First-principles data

the reaction cyclo[CH(SiH)CHCHCHCH]* → cyclo[CH(Si)CHCHCHCH]* + H* on Si-terminated NbSi2(10-12) was studied in r2SCAN+rVV10//rev-vdW-DF2 (remark: the same calculation in rev-vdW-DF2 missed its lab check), where its activation energy (E_a) relative to the adsorbed reactant state equals 0.02 eV.
dissociation of adsorbed AlH3Cl into AlH2Cl* and H* on Al-terminated Al3Ta(110) was studied in harmonic transition-state theory on optB88-vdW//rev-vdW-DF2 (remark: the same calculation in rev-vdW-DF2 missed its lab check on barriers), where its decadic logarithm of the forward rate coefficient in s⁻¹ at 200 °C equals 11.5, its decadic logarithm of the forward rate coefficient in s⁻¹ at 300 °C equals 11.9, its decadic logarithm of the forward rate coefficient in s⁻¹ at 400 °C equals 12.1 and its log₁₀(k_−1/s⁻¹), reverse step, per site with θ = 1 for each reacting adsorbate, T = 300 °C equals 12.3.
Within rev-vdW-DF2//r2SCAN+rVV10, the etch reaction CoCl2(s) + 2 CH4(g) → Co(CH3)2(g) + 2 HCl(g) of CoCl2(s) (space group R-3m) (remark: only r2SCAN+rVV10 has a lab check's verdict) is found to have a ΔE_overall per atom removed of 5.74 eV.
Within r2SCAN, interstitial C in α-quartz SiO2 (space group P3221) is found to have a Q_Bader(C), q = +4 of 2.29 e, a Q_Bader(C), q = +2 of 1.03 e, a Q_Bader(C), q = 0 of -0.38 e, a Q_Bader(C), q = -1 of -0.96 e and a Q_Bader(C), q = -2 of -1.61 e.
Within PBEsol, Mg at the Σ5 (210)[001] symmetric tilt grain boundary in bcc Mo (one solute atom per 0.89 nm²) (remark: the same calculation in r2SCAN missed its lab check) is found to have a solute binding energy at the most stable site relative to a substitutional site in bulk Mo, negative if bound of -0.52 eV.
Sr2TiO4 in the Ruddlesden-Popper structure with 2 substitutional Zr on the Ti sublattice per 4-formula-unit cell (lowest arrangement found, stress-free, space group P21/c, the ideal Ruddlesden-Popper cell's axes a ≤ b) was studied in r2SCAN+rVV10 (remark: not checked against measurements), where its cell parameter a equals 3.997 Å, its unit cell parameter b equals 3.997 Å, its c equals 12.598 Å, its formula unit volume V_fu equals 100.63 Å^3, its average bond angle at the anions bridging octahedra equals 174.9 deg and its largest deviation of α, β or γ from 90° equals 0.1 deg.
Within transition-state theory on r2SCAN+rVV10, the reaction [C4H9S]* + MoO2Cl2 → Cl* + [C4H9S]MoO2Cl at a full inhibitor layer of butanethiol (bound by BuSH + OH* → C4H9S* + H2O; 3.3 per nm²), less one molecule per cell, on amorphous HfO2 with 6.7×10¹⁴ OH/cm² (1.19 nm² cell, gas at 10 Pa) (remark: not checked against measurements; from a constrained structure, not a true saddle; one patch of a glass that a learned potential made; the constraint may raise the top; with estimated vibrations) is found to have an Arrhenius activation energy of the reaction from the adsorbed state at 400 °C of 0.36 eV, a log10 of the forward prefactor in s⁻¹ at 400 °C, with the adsorbed state as the initial state of 13.2, a log10 k_fwd (k_fwd in s⁻¹, adsorbed reactant) at 400 °C of 10.5, a lg(k_rev/s⁻¹), T = 400 °C of 12.1 and a decadic logarithm of the reaction probability per incident molecule at 400 °C of -0.1.
The reaction BCl3(g) + H* → BCl2* + HCl(g) (exchange with a surface group; the two bonds swap partners) at a surface Ge atom next to Ge on H-passivated Si(001)-(2×1) (2.36 nm² cell) was studied in transition-state theory on ωB97M-V//r2SCAN+rVV10 with a CCSD(T) cluster correction (remark: not checked against measurements), where its base-10 logarithm of the per-site rate (s⁻¹, per free site) of barrier crossing from the gas at 1 Torr and 400 °C equals -7.8, its base-10 logarithm of the per-site rate (s⁻¹, per free site) of barrier crossing from the gas at 1 Torr and 600 °C equals -5.4, its base-10 logarithm of the per-site rate (s⁻¹, per free site) of barrier crossing from the gas at 1 Torr and 800 °C equals -3.8, its base-10 logarithm of the per-site rate (s⁻¹, per free site) of barrier crossing from the gas at 1 Torr and 1000 °C equals -2.7, its base-10 logarithm of the rate constant (s⁻¹) at 400 °C, with the adsorbed state as the initial state equals 0.6 and its base-10 logarithm of the rate constant (s⁻¹) at 600 °C, with the adsorbed state as the initial state equals 3.3.
the aqueous cleavage of the Zn-O bond of Zn(OH)(H2O)2-OZn(OH)(H2O)2 (a cluster model of an oxide of In, Ga, Zn or Sn, such as IGZO or ITO) by H2O2 (keeping its O-O bond) (3 further explicit waters, etchant at 1 mol/L, a path on which the metal first binds the new group) was studied in PBE0-D3(BJ)/SMD//B3LYP-D4 (remark: this method missed its lab check; the metal has fewer neighbors than in many solids, so may react far more easily than its film; the metal may hold too few waters; ωB97M-V's barriers on metals are below measured ones; forms with a further bridge, which can be much lower, were left out), where its Gibbs free energy of activation ΔG‡ at 25 °C for the greatest climb from the reactants or any previously reached minimum equals 35.6 kJ mol⁻¹ and its per-bond log10 TST rate (rate in s⁻¹) for 1 M etchant at T = 25 °C equals 6.6.
the gas-phase reaction BH2(OtBu) → BH(OtBu) + H was studied in PBE0-D3(BJ) (remark: not checked against measurements), where its bond dissociation enthalpy, ΔH_298 equals 412.4 kJ mol⁻¹ and its ΔrS(298 K, 1 bar) equals 120 J/(mol K).
the reaction of Si(CH3)4 with HCl to form SiCl(CH3)3 and CH4 in the gas phase was studied in ωB97X-D3(BJ), where its reaction entropy ΔS_r (298 K, 1 bar) equals 7.2 J/(mol K) and its ΔZPE_rxn equals 8.0 kJ mol⁻¹.
An H atom (neighbours Zn at 1.67 Å (which has 3 O), Zn at 1.81 Å (3 O); nearest O at 2.84 and 2.84 Å) at an O vacancy holding two H (charge +2; as one H on metal and a hydroxyl; the missing O was bonded to 1 In and 3 Zn; nearest metals Zn at 2.0 Å, Zn at 2.3 Å, Zn at 2.4 Å, In at 2.4 Å and Zn at 3.2 Å) in non-crystalline In-Zn oxide of metal composition In:Zn = 1:3 was studied in r2SCAN (remark: such values missed their lab check, which had only other elements; a learned potential made the glass), where its ²H C_Q equals 0.038 MHz and its quadrupolar asymmetry equals 0.86.